crystal, space group, system, theory, remark, result, experiment
substitutional defect Sn_Se in an unsupported 2H-WSe2 sheet one monolayer thick, -, -, r2SCAN+rVV10, such values missed their lab check, (1-/2-) level relative to the valence band maximum 2.03 eV; (1-/2-) level's depth below the conduction band minimum -0.32 eV; CTL (-1/-2) w.r.t. vacuum -3.32 eV, -
HfO4Si, I41/amd, "point defect V_Si, in its lowest form at each charge", r2SCAN meta-GGA, a doubtful state; not checked against measurements, (1-/4-) level relative to the valence band maximum 2.18 eV; pressure coefficient of ε(-1/-4) − E_V 7 meV/GPa; d[E_C − ε(-1/-4)]/dP 18 meV/GPa, -
wurtzite BeO, -, point defect Zn_i, HSE06 hybrid DFT, a lower state may be missing; the host's gap may be too narrow; the guest may have taken a host atom's site; this method missed its lab check, (2+/1+) level relative to the valence band maximum 5.65 eV; (2+/1+) level's depth below the conduction band minimum 3.91 eV; (1+/0) level relative to the valence band maximum 6.13 eV; (1+/0) level's depth below the conduction band minimum 3.44 eV; (0/2-) level relative to the valence band maximum 8.27 eV; (0/2-) level's depth below the conduction band minimum 1.30 eV, -
substitutional nitrogen impurity (N_O) in amorphous In-Ga-Zn-O of composition In:Ga:Zn = 2:2:1, -, "at an O site originally bonded to Zn at 1.91 Å, In at 2.14 Å, In at 2.18 Å, In at 2.25 Å", r2SCAN meta-GGA, "a learned potential made the glass; not checked against measurements, and a related check on crystals missed; one site in one model", (1+/1-) level relative to the valence band maximum 0.95 eV, -
m-HfO2, -, "(H_i + F_i) complex, net spin 0 μB at charge 0 and 1 μB at charge -1", r2SCAN meta-GGA, one charge is never the lowest (negative U); one charge would lose its carrier to a band; this method missed its lab check, (0/1-) level relative to the valence band maximum 4.71 eV; (0/1-) level's depth below the conduction band minimum -0.13 eV, -
adatom of Ge on free-standing puckered monolayer GeS, -, -, r2SCAN+rVV10+SOC, such values missed their lab check, (2+/1+) level relative to the valence band maximum -0.06 eV; (2+/1+) level's depth below the conduction band minimum 2.02 eV; CTL (+2/+1) w.r.t. vacuum -5.40 eV; (1+/0) level relative to the valence band maximum 0.58 eV; (1+/0) level's depth below the conduction band minimum 1.38 eV; CTL (+1/0) w.r.t. vacuum -4.76 eV, -
B1 MgO, -, "(V_Mg + N_O) complex, in its lowest form at each charge", r2SCAN meta-GGA, not checked against measurements, (1+/1-) level relative to the valence band maximum 1.09 eV; pressure coefficient of ε(+1/-1) − E_V -9 meV/GPa; d[E_C − ε(+1/-1)]/dP 70 meV/GPa, -
zinc-blende AsGa, F-43m, point defect Fe_Ga, DD-RSH-CAM, "spin-orbit coupling matters here, and is left out; less sure for a partly filled d or f shell; this method missed its lab check", (0/1-) level relative to the valence band maximum 0.42 eV; (0/1-) level's depth below the conduction band minimum 1.16 eV, "AsGa (F-43m): defect level above the valence band = 0.52 eV (for Fe, deep acceptor, Ga site), defect level below the conduction band = 0.85 eV (for Fe, 218 K, acceptor, substitutional, DLOS)"
beta-N4Si3, -, "point defect Re_Si, net spin 1 μB at charge -2 and 0 μB at charge -3", HSE06 hybrid DFT, one charge is never the lowest (negative U), (2-/3-) level relative to the valence band maximum 3.73 eV; (2-/3-) level's depth below the conduction band minimum 2.04 eV, -
free-standing InSe monolayer with an N adatom, -, -, r2SCAN+rVV10, the same atoms are lower as another defect; such values missed their lab check, (1+/0) level relative to the valence band maximum 0.21 eV; (1+/0) level's depth below the conduction band minimum 1.86 eV; CTL (+1/0) w.r.t. vacuum -6.06 eV; (0/1-) level relative to the valence band maximum 1.90 eV; (0/1-) level's depth below the conduction band minimum 0.17 eV; CTL (0/-1) w.r.t. vacuum -4.37 eV, -
Ir on Pt's site beside a vacancy of S in free-standing monolayer 1T-PtS2, -, -, rev-vdW-DF2, such values missed their lab check, (1+/0) level relative to the valence band maximum 0.08 eV; (1+/0) level's depth below the conduction band minimum 1.68 eV; CTL (+1/0) w.r.t. vacuum -6.48 eV; (0/1-) level relative to the valence band maximum 1.05 eV; (0/1-) level's depth below the conduction band minimum 0.71 eV; CTL (0/-1) w.r.t. vacuum -5.52 eV, -
an adatom of Ti on free-standing monolayer 2H-WS2, -, -, dielectric-dependent range-separated hybrid r2SCAN, the same atoms are lower as another defect; such values missed their lab check, (1+/0) level relative to the valence band maximum 1.90 eV; (1+/0) level's depth below the conduction band minimum 1.03 eV; CTL (+1/0) w.r.t. vacuum -4.53 eV, -
sinoite (N2OSi2), -, "point defect Ti_Si, in its lowest form at each charge", r2SCAN meta-GGA, not checked against measurements, (0/1-) level relative to the valence band maximum 3.92 eV; pressure coefficient of ε(0/-1) − E_V 31 meV/GPa; d[E_C − ε(0/-1)]/dP 35 meV/GPa, -
α-quartz O2Si, -, "point defect Cu_i, net spin 1 μB at charge +2 and 0 μB at charge +1, in a metastable form at charge +1", r2SCAN meta-GGA, this method missed its lab check, (2+/1+) level relative to the valence band maximum 0.59 eV; (2+/1+) level's depth below the conduction band minimum 6.01 eV, -
P substitutional at the Se site of freestanding single-layer 1T-ZrSe2, -, -, HSE06 hybrid DFT, such values missed their lab check, (1+/1-) level relative to the valence band maximum 0.29 eV; (1+/1-) level's depth below the conduction band minimum 0.92 eV; CTL (+1/-1) w.r.t. vacuum -5.89 eV, -
Cu interstitial within a freestanding 2H-MoTe2 monolayer, -, -, r2SCAN+rVV10+SOC, such values missed their lab check, (1+/0) level relative to the valence band maximum 0.30 eV; (1+/0) level's depth below the conduction band minimum 0.74 eV; CTL (+1/0) w.r.t. vacuum -4.65 eV; (0/1-) level relative to the valence band maximum 0.88 eV; (0/1-) level's depth below the conduction band minimum 0.16 eV; CTL (0/-1) w.r.t. vacuum -4.06 eV, -
rhombohedral LaAlO3, R-3c, Si on Al's site, HSE06 + a hydrogenic model with r2SCAN's band mass, r2SCAN misplaces the host's 4f levels; the host's gap may be too narrow; this method missed its lab check, (1+/0) level relative to the valence band maximum 5.41 eV; (1+/0) level's depth below the conduction band minimum 0.01 eV, -
monoclinic O2Zr, P21/c, point defect Mn_i, r2SCAN with HSE06 band edges, a lower state may be missing; less sure for a partly filled d or f shell; the host's gap may be too narrow, (3+/2+) level relative to the valence band maximum 2.29 eV; (3+/2+) level's depth below the conduction band minimum 2.92 eV; (2+/1+) level relative to the valence band maximum 3.93 eV; (2+/1+) level's depth below the conduction band minimum 1.28 eV; (1+/1-) level relative to the valence band maximum 4.44 eV; (1+/1-) level's depth below the conduction band minimum 0.76 eV, -
CN4Si2, Aea2, point defect Mg_Si, r2SCAN with HSE06 band edges + a polaron self-interaction correction, the host's gap may be too narrow, (1-/2-) level relative to the valence band maximum 2.34 eV; (1-/2-) level's depth below the conduction band minimum 3.43 eV, -
zinc-blende SiGe, F-43m, "interstitial C, an ordered alloy, in its lowest form at each charge", r2SCAN meta-GGA, not checked against measurements, (0/1-) level relative to the valence band maximum 0.58 eV; pressure coefficient of ε(0/-1) − E_V -6 meV/GPa; d[E_C − ε(0/-1)]/dP -12 meV/GPa, -
corundum (Al2O3), -, "point defect Sb_Al, in its lowest form at each charge", DD-r2SCAN, not checked against measurements, (0/1-) level relative to the valence band maximum 7.99 eV; pressure coefficient of ε(0/-1) − E_V 26 meV/GPa; d[E_C − ε(0/-1)]/dP 24 meV/GPa, -
GaInO4Zn, P2/m, "point defect Ag_Ga, with its cations ordered, net spin 1 μB at charge -1 and 0 μB at charge -2", DD-r2SCAN, -, (1-/2-) level relative to the valence band maximum 3.21 eV; (1-/2-) level's depth below the conduction band minimum 0.87 eV, -
diamond cubic Si, Fd-3m, "Ag on Si's site next to interstitial H, net spin 1 μB at charge +1 and 2 μB at charge 0", DD-r2SCAN, the spin is unsure, (1+/0) level relative to the valence band maximum 0.18 eV; (1+/0) level's depth below the conduction band minimum 0.97 eV, -
substitutional defect N_Te in an unsupported 2H-WTe2 sheet one monolayer thick, -, -, r2SCAN+rVV10, such values missed their lab check, (1+/0) level relative to the valence band maximum -0.22 eV; (1+/0) level's depth below the conduction band minimum 1.39 eV; CTL (+1/0) w.r.t. vacuum -5.10 eV; (0/1-) level relative to the valence band maximum 0.52 eV; (0/1-) level's depth below the conduction band minimum 0.65 eV; CTL (0/-1) w.r.t. vacuum -4.35 eV, -